TPSS gives MgBeSnPbP2As2 in P1 an energy of mixing from MgBeSn2P2As2 and MgBePb2P2As2 in the P1 structure of -5.587 meV/atom.